First-principles data

r2SCAN+U predicts that Rb2NiAuO4 (Cm) has a second-order elastic constant C11 of 70.3 GPa, a second-order elastic constant C12 of 26.1 GPa, a second-order elastic constant C13 of 26.1 GPa, a second-order elastic constant C22 of 23.9 GPa, a second-order elastic constant C23 of 15.2 GPa and a second-order elastic constant C33 of 189 GPa. r2SCAN gives Ba3Ag4Al4 (I-43m) a closest Ag–Al contact distance of 2.64 Å and a closest Ba–Ag contact distance of 3.42 Å. r2SCAN predicts that Ba2Ag3Zn4Al (P-4m2) has a L* of 86, a redness (a*) of 0.00, a colour coordinate b* of 4 and a CIELAB chroma C* of 4. r2SCAN+rVV10 shifted to the HSE06 gap gives Rb2CdBr2Cl2 (I4/mmm) a refractive index extrapolated to infinite wavelength of 1.72, an ion-clamped dielectric constant of 2.96, a refractive index n (λ = 589 nm) of 1.75, a static electronic birefringence of 0.030, a birefringence value (Δn) at λ = 589 nm of 0.035 and an Abbe's number of 32.